DFT results

[GGA-PBE] B2 TiCo (Pm-3m): density of electronic states g(E) within roughly 0.2 eV on either side of the Fermi level = 0.921 states/eV per atom, mean Fermi speed = 3.427 10⁵ m/s, spin polarization P close to the Fermi level = 41.09 %, largest atomic spin magnetic moment = 0.943 Bohr magnetons
[GGA-PBEsol] tetragonal TlTcO4: elastic modulus C13 = 18.82 GPa, elastic modulus C33 = 33.48 GPa, elastic modulus C44 = 10.97 GPa, polycrystalline Poisson's ratio ν (Hill average) = 0.345, longitudinal sound speed in the polycrystalline material = 2.483 km s⁻¹, transverse wave speed c_T in a polycrystalline solid = 1.209 km s⁻¹